DFT results

cubic Pb8Mg15Pm (space group F-43m, no. 216) by DFT-r2SCAN → density 5.48 g/cm³, energy above competing phases 42 meV/atom, states at Fermi level 0.22 per eV per atom
cubic ZrEuF6 (space group Fm-3m, no. 225) by DFT-PBE → formation energy -3.8 eV/atom